Simulation summary

r2SCAN predicts that the (503)[010] symmetric tilt grain boundary in β-Sn (remark: not checked against measurements) has a bulk cleavage energy on the grain boundary planes of 0.90 J/m². r2SCAN predicts that the Σ43 (761)[-111] symmetric tilt grain boundary in diamond-cubic Si (remark: not checked against measurements) has a bulk cleavage energy on the grain boundary planes of 3.42 J/m². r2SCAN predicts that the Σ57 (871)[-111] symmetric tilt grain boundary in fcc Al (remark: not checked against measurements) has a bulk cleavage energy on the grain boundary planes of 2.25 J/m². r2SCAN predicts that the Σ43 (335)[1-10] symmetric tilt grain boundary in fcc Au (remark: not checked against measurements) has a bulk cleavage energy on the grain boundary planes of 1.93 J/m². r2SCAN gives the Σ27 (552)[1-10] symmetric tilt grain boundary in bcc Ta (remark: not checked against measurements) a bulk cleavage energy on the grain boundary planes of 5.66 J/m². r2SCAN predicts that the symmetrical tilt grain boundary (224̄5)[11̄00] in hcp zirconium (remark: not checked against measurements) has a bulk cleavage energy on the grain boundary planes of 3.79 J/m². r2SCAN gives the (11-22)[1-100] symmetric tilt grain boundary in hcp Ti (remark: not checked against measurements) a bulk cleavage energy on the grain boundary planes of 4.27 J/m². r2SCAN gives the Σ27 (552)[1-10] symmetric tilt grain boundary in bcc Fe (remark: not checked against measurements) a bulk cleavage energy on the grain boundary planes of 5.29 J/m². r2SCAN predicts that the (211) twin boundary in rutile TiO2 (remark: not checked against measurements) has a bulk cleavage energy on the grain boundary planes of 2.41 J/m². r2SCAN gives the Σ41 (540)[001] symmetric tilt grain boundary in fcc Ag (remark: not checked against measurements) a bulk cleavage energy on the grain boundary planes of 2.18 J/m². r2SCAN gives the (213̄1) TB in h.c.p. Hf (remark: not checked against measurements) a bulk cleavage energy on the grain boundary planes of 4.10 J/m². r2SCAN predicts that the Σ3 [11̄0] asymmetric tilt CSL boundary joining the (221̄) and (001) planes in diamond-cubic carbon (remark: not checked against measurements) has a bulk cleavage energy on the grain boundary planes of 13.47 J/m².